DFT results

Formula; Symmetry; Theory; Result
LaRuAsO; P4/nmm; r2SCAN; "main component Vzz of the EFG tensor at O 0.51 ×10²¹ V/m²; EFG asymmetry (O) 0.00; O quadrupolar coupling magnitude 0.314 MHz; O NQR frequency ν_NQR (highest line) 0.094 MHz"
Sr2CuCrO3S; P4/nmm; r2SCAN; "main component Vzz of the EFG tensor at Cu 0.16 ×10²¹ V/m²; EFG asymmetry (Cu) 0.00; Cu quadrupolar coupling magnitude 0.853 MHz; Cu NQR frequency ν_NQR (highest line) 0.427 MHz; main component Vzz of the EFG tensor at Cr 6.98 ×10²¹ V/m²; EFG asymmetry (Cr) 0.00"
CsNbO(P2O7); P21/c; r2SCAN; "main component Vzz of the EFG tensor at Cs 5.44 ×10²¹ V/m²; EFG asymmetry (Cs) 0.18; Cs quadrupolar coupling magnitude 0.452 MHz; Cs NQR frequency ν_NQR (highest line) 0.096 MHz; main component Vzz of the EFG tensor at Nb -6.84 ×10²¹ V/m²; EFG asymmetry (Nb) 0.08"
RhNiTa₆; Pm3̄; r2SCAN; "main component Vzz of the EFG tensor at Ta 22.1 ×10²¹ V/m²; EFG asymmetry (Ta) 0.43; Ta quadrupolar coupling magnitude 1697 MHz; Ta NQR frequency ν_NQR (highest line) 357 MHz; main component Vzz of the EFG tensor at Ni 0.00 ×10²¹ V/m²; main component Vzz of the EFG tensor at Rh 0.00 ×10²¹ V/m²"
Rh3Zn; Cmmm; r2SCAN; "main component Vzz of the EFG tensor at Zn 3.02 ×10²¹ V/m²; EFG asymmetry (Zn) 0.08; Zn quadrupolar coupling magnitude 8.90 MHz; Zn NQR frequency ν_NQR (highest line) 2.67 MHz"
Fe4NiPd2Pt2; C2/m; r2SCAN; "main component Vzz of the EFG tensor at Ni 1.36 ×10²¹ V/m²; EFG asymmetry (Ni) 0.42; Ni quadrupolar coupling magnitude 5.33 MHz; Ni NQR frequency ν_NQR (highest line) 2.74 MHz; main component Vzz of the EFG tensor at Pd -2.05 ×10²¹ V/m²; EFG asymmetry (Pd) 0.57"
MgCuGa; Imma; r2SCAN; "main component Vzz of the EFG tensor at Mg -0.34 ×10²¹ V/m²; EFG asymmetry (Mg) 0.53; Mg quadrupolar coupling magnitude 1.66 MHz; Mg NQR frequency ν_NQR (highest line) 0.473 MHz; main component Vzz of the EFG tensor at Cu -2.31 ×10²¹ V/m²; EFG asymmetry (Cu) 0.16"
LaSc5Ru6; Immm; r2SCAN; "main component Vzz of the EFG tensor at La 3.75 ×10²¹ V/m²; EFG asymmetry (La) 0.12; La quadrupolar coupling magnitude 18.7 MHz; La NQR frequency ν_NQR (highest line) 4.00 MHz"
SrC₁₈; P6̄2m; r²SCAN+rVV10; "main component Vzz of the EFG tensor at Sr -8.07 ×10²¹ V/m²; EFG asymmetry (Sr) 0.00; Sr quadrupolar coupling magnitude 59.5 MHz; Sr NQR frequency ν_NQR (highest line) 9.92 MHz"
V₄CrCuO₁₂; C2; r²SCAN+U; "main component Vzz of the EFG tensor at Cu 2.08 ×10²¹ V/m²; EFG asymmetry (Cu) 0.84; Cu quadrupolar coupling magnitude 11.1 MHz; Cu NQR frequency ν_NQR (highest line) 6.15 MHz; main component Vzz of the EFG tensor at Cr 1.00 ×10²¹ V/m²; EFG asymmetry (Cr) 0.25"
HfZr2; Pnma; r2SCAN; "main component Vzz of the EFG tensor at Hf 10.6 ×10²¹ V/m²; EFG asymmetry (Hf) 0.20; Hf quadrupolar coupling magnitude 865 MHz; Hf NQR frequency ν_NQR (highest line) 185 MHz"
GaIn₂La₅; Pbam; r2SCAN; "main component Vzz of the EFG tensor at In 5.54 ×10²¹ V/m²; EFG asymmetry (In) 0.44; In quadrupolar coupling magnitude 103 MHz; In NQR frequency ν_NQR (highest line) 17.0 MHz; main component Vzz of the EFG tensor at Ga 3.20 ×10²¹ V/m²; EFG asymmetry (Ga) 0.34"